transition-state theory on r2SCAN+rVV10 (no better than guessing on published processes) run on pristine W(110) compared with an amorphous Si3N4 surface carrying 4.3 NH2 and 4.3 NH groups per nm², initial uptake of MoCl5 after the inhibitor methanesulfonic acid (100 Pa; a layer with a one-molecule gap in each cell wherever it stays), P_prec = 10 Pa (remark: this method missed its lab check on sticking probabilities; first steps on ideal surfaces, not a film's selectivity; one patch of a glass that a learned potential made; the slab has a lower form; this approach missed its lab check on selectivity; uptake on Si3N4 is rough) finished: log10 of the uptake rate on W(110) over that on Si3N4 (250 °C) = 5.4